With r2SCAN with HSE06 band edges, we obtain for NbIr3 deposited on 6H-SiC(000-1) (remark: this method failed its lab check) a ΦBn of 0.48 eV and a ΦBp of 2.43 eV.

With r2SCAN with HSE06 band edges, we obtain for Ni on CdSe(10-10) (remark: this method failed a lab check: a barrier's change between two contacts on one III–V crystal; this method failed a lab check: a barrier's change between two nitrides or other such compounds on Si or Ge) a ΦBn of -0.08 eV and a ΦBp of 1.49 eV.

With r2SCAN with HSE06 band edges, we obtain for NiSi deposited on BAs(110) (remark: this method failed a lab check: a barrier's change between two contacts on one III–V crystal; this method failed a lab check: a barrier's change between two nitrides or other such compounds on Si or Ge) a ΦBn of 1.69 eV and a ΦBp of 0.07 eV.

Calculations on the Ti(0001)/Li2SiO3(100) interface with r2SCAN+rVV10 with HSE06 band edges yield a ΦBn of 1.72 eV.

With r2SCAN with HSE06 band edges, we obtain for Rh2P deposited on AlAs(001) (remark: this method failed its lab check) a ΦBn of 0.89 eV and a ΦBp of 1.10 eV.

Calculations on a Rh(100) contact to 1L-PdSe2 with r2SCAN+rVV10 with HSE06 band edges (remark: the sheet didn't stay whole; this method failed a lab check: a barrier's change between two contacts, against spectra) yield a ΦBn of 0.937 eV and a ΦBp of 1.308 eV.

With r2SCAN+rVV10 with HSE06 band edges, we obtain for spinel MgIn2S4(100) covered by L12 NbRh3(100) (remark: this method failed a lab check: a barrier's change between two metals on one substrate) a ΦBn of 0.70 eV and a ΦBp of 2.03 eV.

With r2SCAN with HSE06 band edges, we obtain for LaOs2 deposited on c-BN(110) (remark: this method failed its lab check) a ΦBn of 2.08 eV and a ΦBp of 3.70 eV.

Calculations on a Co(10-10) contact to 1L-SnSe2 with r2SCAN+rVV10 with HSE06 band edges (remark: the sheet didn't stay whole; this method failed a lab check: a barrier's change between two contacts, against spectra) yield a ΦBn of 0.427 eV and a ΦBp of 1.008 eV.

With r2SCAN with HSE06 band edges, we obtain for Pd5B2 on AlGaSb2(001) (remark: this method failed its lab check) a ΦBn of 0.52 eV and a ΦBp of 0.33 eV.

Calculations on the In(101)/AlF3(01−12) interface with r2SCAN+rVV10 with HSE06 band edges yield a ΦBn of 1.36 eV.

With r2SCAN+rVV10 with HSE06 band edges, we obtain for P63/mmc Mg(0001) on P42/mnm CoF2(101) (remark: this method failed a lab check: a barrier's change between two metals on one substrate) a ΦBn of 1.76 eV and a ΦBp of 3.21 eV.

Calculations on C49-TiSi2 deposited on 3C-SiC(001) with r2SCAN with HSE06 band edges (remark: this method failed its lab check) yield a ΦBn of 0.45 eV and a ΦBp of 1.77 eV.

With r2SCAN+rVV10 with HSE06 band edges, we obtain for monoclinic GdNbO4(010) covered by δ-Ni2Si(100) (remark: this method failed a lab check: a barrier's change between two metals on one substrate; 4f levels left out) a ΦBn of 0.91 eV and a ΦBp of 4.28 eV.

With r2SCAN with HSE06 band edges, we obtain for Nb3Os deposited on α-Ga2O3(11-20) (remark: this method failed its lab check) a ΦBn of 0.63 eV and a ΦBp of 4.00 eV.

With r2SCAN with HSE06 band edges, we obtain for ScSi deposited on 4H-SiC(000-1) (remark: this method failed its lab check) a ΦBn of 1.83 eV and a ΦBp of 1.31 eV.

Calculations on interstitial O at the ZrSi2(010)/Si(001) interface (1.69×10¹⁴ cm⁻²) with HSE06 (remark: an idealized interface; the same calculation in r2SCAN failed its lab check) yield an n-type Schottky barrier height of 0.31 eV and a Schottky barrier height for holes of 0.84 eV.

Calculations on a 1T-TaS2 contact to 1L-phosphorene with r2SCAN+rVV10 with HSE06 band edges (remark: this method failed a lab check: a barrier's change between two contacts, against spectra) yield a ΦBn of 1.174 eV and a ΦBp of 0.343 eV.

With r2SCAN+rVV10 with HSE06 band edges, we obtain for Os(0001) on BaO-ended BaSnO3(001) (cubic perovskite structure) (remark: the interface didn't stay intact) a ΦBn of -0.30 eV.

Calculations on scheelite-type ZrGeO4(001) covered by cubic TiN(100) with r2SCAN+rVV10 with HSE06 band edges (remark: this method failed a lab check: a barrier's change between two metals on one substrate) yield a ΦBn of 0.84 eV and a ΦBp of 4.98 eV.

With r2SCAN+rVV10 with HSE06 band edges, we obtain for Fm-3m YB12(110) on Fm-3m GeTe(110) (remark: this method failed a lab check: a barrier's change between two metals on one substrate) a ΦBn of 0.58 eV and a ΦBp of -0.30 eV.

Calculations on P21/m HfTe3(001) on P4/nmm LaOF(100) with r2SCAN+rVV10 with HSE06 band edges (remark: this method failed a lab check: a barrier's change between two metals on one substrate) yield a ΦBn of 5.35 eV and a ΦBp of 1.04 eV.

Calculations on Pnma Co2Si(001) on Pmn21 Te2SO7(110) with r2SCAN+rVV10 with HSE06 band edges (remark: this method failed a lab check: a barrier's change between two metals on one substrate) yield a ΦBn of 2.43 eV and a ΦBp of 2.40 eV.

With r2SCAN+rVV10 with HSE06 band edges, we obtain for P-3m1 HfTe2(0001) on C2/m In2Ge2O7(110) (remark: this method failed a lab check: a barrier's change between two metals on one substrate) a ΦBn of 0.63 eV and a ΦBp of 3.25 eV.

With r2SCAN+rVV10 with HSE06 band edges, we obtain for P63/mmc C(0001) on P212121 BaGeO3(001) (remark: this method failed a lab check: a barrier's change between two metals on one substrate) a ΦBn of 3.34 eV and a ΦBp of 2.16 eV.

Calculations on WSi2 deposited on Si(111), with Pt segregated at the interface with r2SCAN with HSE06 band edges (remark: this method failed its lab check) yield a ΦBn of 0.79 eV and a ΦBp of 0.33 eV.

Calculations on C-type Lu2O3(110) covered by cubic TmAu(110) with r2SCAN+rVV10 with HSE06 band edges (remark: this method failed a lab check: a barrier's change between two metals on one substrate; 4f levels left out) yield a ΦBn of 1.04 eV and a ΦBp of 4.68 eV.

Calculations on WIr3 deposited on GaN(000-1) with r2SCAN with HSE06 band edges (remark: this method failed its lab check) yield a ΦBn of 2.59 eV and a ΦBp of 0.56 eV.

With r2SCAN with HSE06 band edges, we obtain for TaMoN deposited on Ga2AsSb(001) (remark: this method failed its lab check) a ΦBn of 0.08 eV and a ΦBp of 0.34 eV.

Calculations on amorphous Ta0.6Ge0.4O2.3 on Ge with r2SCAN with hybrid band edges (remark: a learned potential made the glass; this method failed its lab check) yield a ΔEc (Ta0.6Ge0.4O2.3 relative to Ge) of 1.838 eV and a ΔEv (Ge relative to Ta0.6Ge0.4O2.3) of 3.802 eV.

Calculations on Na on AlN(0001) with r2SCAN with HSE06 band edges (remark: this method failed its lab check) yield a ΦBn of 1.77 eV and a ΦBp of 3.84 eV.

With r2SCAN with hybrid band edges, we obtain for 1L-MoS2 with an a-MgSiO3 overlayer (remark: a learned potential made the glass; this method failed its lab check) a ΔEc (MgSiO3 relative to MoS2) of 2.913 eV and a ΔEv (MoS2 relative to MgSiO3) of 2.859 eV.